Simulation summary

crystal & symmetry & theory & total magnetic moment per atom [μB per atom] \\
\hline
Ba4AsBr5 & Immm & r²SCAN & 0.00 \\
YTi2O5 & Pmn21 & r²SCAN+U & 0.00 \\